Computed values

* Y3Sc2Al3O12 in Ia-3d: G0W0 with spin-orbit coupling calculated E$_{gap}$ 7.0 eV [experimental value: band gap = 6.0 eV (garnet, 298 K)]
* Sr$_2$La$_2$FeTi$_3$SiN$_7$ in P2$_1$/m: r2SCAN calculated density 5.34 g cm⁻³, E$_{compound}$ − E$_{competing}$ phases 36 meV per atom, crystal binding energy relative to isolated atoms 5.73 eV per atom, N(E$_F$) 0.10 per eV per atom
* Gd$_3$O$_4$ (gadolinium oxide) in C2/m: r2SCAN mean atomic volume 16 Å^3/atom
* CoGaTaS$_5$ (cobalt gallium tantalum sulfide) in R3m: r²SCAN+rVV10 (remark: the magnetic order is undecided) net spin moment 0.1 Bohr magnetons per atom